First-principles data

elementary step NH3* → NH2* + H* on NH-covered Rh(211) with 9.4 preadsorbed NH per nm², 1.07 nm² surface supercell by harmonic transition-state theory on optB88-vdW//rev-vdW-DF2 (remark: the same calculation in rev-vdW-DF2 missed its lab check on clean surfaces' barriers) -> log10 of the forward rate coefficient in s⁻¹ at 200 °C 1.0, log10 of the forward rate coefficient in s⁻¹ at 300 °C 2.8, log10 of the forward rate coefficient in s⁻¹ at 400 °C 4.1, log10 of the site-normalized backward rate constant in s⁻¹ at unit coverages, 300 °C 4.5, decadic logarithm of the reactive sticking coefficient at 300 °C in the absence of blocking by the layer -7.9
elementary step CH3CH2I* → C2H5* + I* on CO-covered Ru(0001) with 9.8 preadsorbed CO per nm², 1.02 nm² surface supercell by harmonic transition-state theory on optB88-vdW//rev-vdW-DF2 (remark: the same calculation in rev-vdW-DF2 missed its lab check on clean surfaces' barriers) -> log10 of the forward rate coefficient in s⁻¹ at 200 °C 5.3, log10 of the forward rate coefficient in s⁻¹ at 300 °C 6.6, log10 of the forward rate coefficient in s⁻¹ at 400 °C 7.5, log10 of the site-normalized backward rate constant in s⁻¹ at unit coverages, 300 °C 2.0
surface reaction Ir(cyclo[C(CHCH3)CHCHCHCH])(cod)(ads) → Ir(cod)(ads) + cyclo[C(CHCH3)CHCHCHCH](ads) on Ir(111), cod: 1,5-cyclooctadiene by harmonic transition-state theory on optB88-vdW//rev-vdW-DF2 (remark: the same calculation in rev-vdW-DF2 missed its lab check on barriers; an adsorbate's ring lies on the surface, and has nearly left its metal) -> log10 of the forward rate coefficient in s⁻¹ at 200 °C 10.2, log10 of the forward rate coefficient in s⁻¹ at 300 °C 10.8, log10 of the forward rate coefficient in s⁻¹ at 400 °C 11.2
*AlF2I → *AlFI + *F on NiAl(100) (Al-terminated) by harmonic transition-state theory on RPBE//rev-vdW-DF2 -> log10 of the forward rate coefficient in s⁻¹ at 200 °C 8.3, log10 of the forward rate coefficient in s⁻¹ at 300 °C 9.1, log10 of the forward rate coefficient in s⁻¹ at 400 °C 9.7, log10 of the site-normalized backward rate constant in s⁻¹ at unit coverages, 300 °C 8.6, log10 of the reactive sticking coefficient at 300 °C 0.0
loss of one H atom from adsorbed BH2I to the Mo(111) surface, leaving BHI* and H* by harmonic transition-state theory on r²SCAN+rVV10//rev-vdW-DF2 (remark: the same calculation in rev-vdW-DF2 missed its lab check on barriers; the path may rise further; only an estimate, as no saddle converged; a reactant or product has no intact minimum; further bonds break past the saddle) -> log10 of the forward rate coefficient in s⁻¹ at 200 °C 12.2, log10 of the forward rate coefficient in s⁻¹ at 300 °C 12.2, log10 of the forward rate coefficient in s⁻¹ at 400 °C 12.3, log10 of the reactive sticking coefficient at 300 °C 0.0
dissociation of adsorbed HBr into adsorbed Br and H on the Si-terminated (112) surface of tetragonal MoSi2 precovered with 6.5 Br per nm², 1.24 nm² surface supercell by harmonic transition-state theory on r²SCAN+rVV10//rev-vdW-DF2 (remark: the same calculation in rev-vdW-DF2 missed its lab check on clean surfaces' barriers; the surface itself rearranges; the layer has a lower arrangement that the search missed) -> log10 of the forward rate coefficient in s⁻¹ at 200 °C 9.7, log10 of the forward rate coefficient in s⁻¹ at 300 °C 10.1, log10 of the forward rate coefficient in s⁻¹ at 400 °C 10.3
rearrangement of adsorbed Ta(NH2)Br5 to adsorbed Ta(HBr)(NH)Br4 on the N-terminated (10-11) surface of ε-TaN by harmonic transition-state theory on rev-vdW-DF2 (remark: this method missed its lab check on barriers; only an estimate, as no saddle converged) -> log10 of the forward rate coefficient in s⁻¹ at 200 °C 0.0, log10 of the forward rate coefficient in s⁻¹ at 300 °C 2.4, log10 of the forward rate coefficient in s⁻¹ at 400 °C 4.1
Al(C2H5)Br* → AlBr* + C2H5* step on Al-terminated D0₂₃ ZrAl3(110) by harmonic transition-state theory on rev-vdW-DF2 (remark: this method missed its lab check on barriers) -> log10 of the forward rate coefficient in s⁻¹ at 200 °C 7.9, log10 of the forward rate coefficient in s⁻¹ at 300 °C 8.7, log10 of the forward rate coefficient in s⁻¹ at 400 °C 9.2, log10 of the site-normalized backward rate constant in s⁻¹ at unit coverages, 300 °C 12.0
CH3CCHC(ads) → CH2CCHC(ads) + H(ads) on RuAl(110) with mixed Al/Ru termination by harmonic transition-state theory on RPBE//rev-vdW-DF2 -> log10 of the forward rate coefficient in s⁻¹ at 200 °C 9.4, log10 of the forward rate coefficient in s⁻¹ at 300 °C 9.9, log10 of the forward rate coefficient in s⁻¹ at 400 °C 10.3, log10 of the site-normalized backward rate constant in s⁻¹ at unit coverages, 300 °C 8.6
the reaction HCl* → Cl* + H* on Si-terminated NiSi2(111) precovered with 15.6 Ni per nm², 1.15 nm² cell by harmonic transition-state theory on r²SCAN+rVV10//rev-vdW-DF2 (remark: the same calculation in rev-vdW-DF2 missed its lab check on clean surfaces' barriers) -> log10 of the forward rate coefficient in s⁻¹ at 200 °C 12.0, log10 of the forward rate coefficient in s⁻¹ at 300 °C 11.9, log10 of the forward rate coefficient in s⁻¹ at 400 °C 11.9, log10 of the site-normalized backward rate constant in s⁻¹ at unit coverages, 300 °C 7.7, log10 of the reactive sticking coefficient at 300 °C 0.0
the reaction SiHCl3* → SiHCl2* + Cl* on Si-terminated CoSi2(111) precovered with 0.7 iPr-dad per nm², 1.49 nm² cell, iPr-dad: 1,4-diisopropyl-1,4-diazabutadiene by harmonic transition-state theory on RPBE//rev-vdW-DF2 (remark: the reactant is unbound in this method, so this means little) -> log10 of the forward rate coefficient in s⁻¹ at 200 °C 0.2, log10 of the forward rate coefficient in s⁻¹ at 300 °C 2.2, log10 of the forward rate coefficient in s⁻¹ at 400 °C 3.6
reaction Hf(CH3O)(MeCp)2(CH3)* + H* → Hf(MeCp)2(CH3)* + CH3OH* on Si-terminated HfSi(210) (axes b < c < a) by harmonic transition-state theory on optB88-vdW//rev-vdW-DF2 (remark: the same calculation in rev-vdW-DF2 missed its lab check on barriers) -> log10 of the forward rate coefficient in s⁻¹ per surface site at 200 °C, for unit coverages of the reactants -5.6, log10 of the forward rate coefficient in s⁻¹ per surface site at 300 °C, for unit coverages of the reactants -2.3, log10 of the forward rate coefficient in s⁻¹ per surface site at 400 °C, for unit coverages of the reactants 0.0, log10 of the site-normalized backward rate constant in s⁻¹ at unit coverages, 300 °C 2.1
the reaction Cu(hfac)(vtms)* + H* → Cu(vtms)* + Hhfac* on Al/Cu-terminated η2-CuAl(001) (axes b < c < a), Hhfac: hexafluoroacetylacetone (enol), hfac: hexafluoroacetylacetonate, vtms: vinyltrimethylsilane, SiC5H12 by harmonic transition-state theory on r²SCAN+rVV10//rev-vdW-DF2 (remark: the same calculation in rev-vdW-DF2 missed its lab check on barriers; the saddle is only one stage's, and another may be higher; DFT didn't follow the whole path) -> log10 of the forward rate coefficient in s⁻¹ per surface site at 200 °C, for unit coverages of the reactants -2.0, log10 of the forward rate coefficient in s⁻¹ per surface site at 300 °C, for unit coverages of the reactants 0.6, log10 of the forward rate coefficient in s⁻¹ per surface site at 400 °C, for unit coverages of the reactants 2.4, log10 of the site-normalized backward rate constant in s⁻¹ at unit coverages, 300 °C 1.1